We ran HSE06 on an N vacancy near the interface of SiO2 on the polar faces of Al0.25Ga0.75N (3.2 Å deep in Al0.25Ga0.75N from interface 2, the N-polar (000-1) face of Al0.25Ga0.75N in contact with SiO2, coordinated by 2 Al and 2 Ga) (remark: one site in one model; includes a wider rearrangement of the stack; not converged with the cell's size; this method missed its lab check; includes rebonding) and found that its vertical CTL from q = +2 to q = +1 with respect to the Al0.25Ga0.75N VBM is 2.33 eV, its ionic relaxation energy in charge state +1 after a vertical transition from charge state +2 is 0.99 eV, its vertical CTL from q = +1 to q = +2 with respect to the Al0.25Ga0.75N VBM is 0.37 eV, its ionic relaxation energy in charge state +2 after a vertical transition from charge state +1 is 0.97 eV and its configuration coordinate displacement ΔQ for the +2/+1 transition is 3.2 amu^½ Å. We ran HSE06 on an N vacancy near the interface of Si3N4 on the polar faces of Al0.25Ga0.75N (d = 1.4 Å from interface 1 on the Al0.25Ga0.75N side, metal-polar Al0.25Ga0.75N (0001) contacting Si3N4, 4×Ga coordination) (remark: one site in one model; this method missed its lab check) and found that its vertical CTL from q = 0 to q = -1 with respect to the Al0.25Ga0.75N VBM is 4.21 eV, its ionic relaxation energy in charge state -1 after a vertical transition from charge state 0 is 0.73 eV, its vertical CTL from q = -1 to q = 0 with respect to the Al0.25Ga0.75N VBM is 2.65 eV, its ionic relaxation energy in charge state 0 after a vertical transition from charge state -1 is 0.82 eV and its configuration coordinate displacement ΔQ for the 0/-1 transition is 3.4 amu^½ Å.